Computed values

Rh3LuO6 (space group C2/m) / r2SCAN meta-GGA / total magnetic moment per atom: 0.00 μB per atom
Hf2ZrN3I3 (space group Pmmn) / r2SCAN+rVV10 / conduction-band effective mass: 0.46 m₀
Zr2HfI2Br4 (space group Cm) / rev-vdW-DF2 / ΔE_f: -1.14 eV/atom
MgCaAs (space group P4/nmm) / r2SCAN meta-GGA / maximum magnetic moment on an individual atom: 0.22 μ_B / μ_0M: 0.17 T / Fermi-level spin polarization magnitude: 94 %
AgMo6Se8 (space group R-3) / r2SCAN meta-GGA / ΔE_f: -0.56 eV/atom
CrCaB4 (space group Cmmm) / r2SCAN meta-GGA / average volume per atom: 10.0 A^3/atom
TaO2I (space group Cmcm) / HSE06 hybrid DFT / calculated direct band gap: 1.88 eV
InBaGeH (space group P3m1) / HSE06 hybrid DFT / total magnetic moment per atom: 0.00 μB per atom
ZnAg2SiO4 (space group Pc) / r2SCAN meta-GGA / effective hole mass m_h* along the direction of largest mass: 12.6 m₀ / splitting between the top two valence bands at the VBM: 0.04 eV / smallest splitting between the lowest and next conduction bands near the conduction band minimum: 3.27 eV / closest approach in energy of the top valence band to the next lower band around the VBM: 0.00 eV
yttrium sesquisulfide (Y2S3) (space group R-3c) / PBEsol, fully quasi-harmonic / PBEsol orientation-averaged coefficient of linear thermal expansion α at 300 K in the full quasiharmonic approximation: 6.1 ×10⁻⁶ K⁻¹
SnTl2S3 (space group C2/m) / r2SCAN+rVV10 / ΔE_f: -0.50 eV/atom
cerium(IV) orthosilicate (CeSiO4) (space group Cmcm) / r2SCAN+rVV10 / total magnetic moment per atom: 0.00 μB per atom
Ti2O3(OH)2·2H2O (space group Pmn2_1) / r2SCAN meta-GGA / total magnetic moment per atom: 0.00 μB per atom
Rh7Mg4P6 (space group Im-3m) / GGA-PBEsol / PBEsol orientation-averaged coefficient of linear thermal expansion α at 300 K in the full quasiharmonic approximation: 10.6 ×10⁻⁶ K⁻¹ / fraction of the positive thermal expansion canceled by negative-Grüneisen modes at 300 K (PBEsol): 0.0 %
ZnNa4PCl3 (space group P-3m1) / r2SCAN+rVV10 with independent particles and HSE06's gap, at 589 nm / birefringence Δn at 589 nm for a photon energy below the direct gap: 0.362 / refractive index at 589 nm (for photon energies below the direct gap): 2.15
TlCuO2 (space group Cmcm) / vdW-DF-cx / density ρ: 6.83 g/cm^3 / formation energy with respect to competing phases: 88 meV atom⁻¹
LuSeCl (space group Pmmn) / HSE06 hybrid DFT / calculated electronic band gap: 3.06 eV
Nd3TaO7 (space group Cmcm) / r2SCAN meta-GGA / ΔE_f: -3.58 eV/atom
AuNa2As (space group Cmcm) / r2SCAN meta-GGA (remark: without LO-TO splitting) / top zone-centre optical mode: 232 1/cm
double perovskite TaScSr2O6 (space group P2_1/c) / GW (G0W0 from r2SCAN) / calculated electronic band gap: 5.79 eV
InBaLiAs2 (space group P3m1) / HSE06 hybrid DFT / ΔE_f: -0.88 eV/atom
Sn2CuSrGe (space group I4mm) / linear response in PBEsol / total EPC strength: 0.34
Sr2HgAs2 (space group Pmmn) / HSE06 hybrid DFT / calculated direct band gap: 0.58 eV
Zr3Mo3SiP2 (space group P-62m) / r2SCAN meta-GGA / ΔE_f: -0.96 eV/atom
chromium(III) oxide chloride (CrOCl) (space group Pmmn) / r2SCAN+U+rVV10 / ΔE_f: -1.94 eV/atom [experiment: formation enthalpy -566.47 kJ/mol (298 K)]
Ag2BaTe2 (space group Pnma) / r2SCAN+rVV10 / conduction-band density of states effective mass: 0.67 m₀ / lightest principal electron mass: 0.21 m₀ / electron effective mass in the heaviest direction: 1.34 m₀ / CB to CB+1 separation ΔE at the CBM k-point: 0.33 eV / hole DOS mass: 0.73 m₀ / effective hole mass m_h* along the direction of smallest mass: 0.22 m₀
LuSeO3F (space group P2_1/m) / r2SCAN meta-GGA / calculated electronic band gap: 4.34 eV
Tl4As2O7 (space group P-3m1) / r2SCAN meta-GGA / total magnetic moment per atom: 0.00 μB per atom
SrBaSiSe4 (space group P2_1) / r2SCAN+rVV10 / ΔE_f: -1.68 eV/atom
Sr3Cu2S2F4 (space group R-3m) / r2SCAN meta-GGA / average volume per atom: 17.3 A^3/atom
MgCaAsH (space group P3m1) / r2SCAN meta-GGA / density ρ: 2.98 g/cm^3 / formation energy with respect to competing phases: 102 meV atom⁻¹ / atomization energy per atom: 3.11 eV/atom
AlPt2Li (space group Fm-3m) / r2SCAN meta-GGA / density ρ: 13.27 g/cm^3 / formation energy with respect to competing phases: 18 meV atom⁻¹ / atomization energy per atom: 5.13 eV/atom / DOS at the Fermi level: 0.48 per eV per atom